DFT results

formula, case, functional, remark, molecular adsorption energy (negative if bound) [eV]
Ru(0001) (clean surface), "tetraisopropoxohafnium adsorbed on a full inhibitor layer of aniline (bound by aniline → C6H6N* + ½ H2; 1.9 per nm²), 1.57 nm² cell", rev-vdW-DF2//r²SCAN+rVV10, not checked against measurements, -1.60
Mo(110) (clean surface), "MoO2Br2 adsorbed on a full inhibitor layer of bis(dimethylamino)dimethylsilane (bound by SiMe2(NMe2)2 → SiC6H17N2* + ½ H2; 2.0 per nm²), 1.54 nm² cell", optB88-vdW//r²SCAN+rVV10, "not checked against measurements; it binds more strongly between the inhibitors; the adsorbed precursor is ionized, so this holds only at about one per cell", -1.48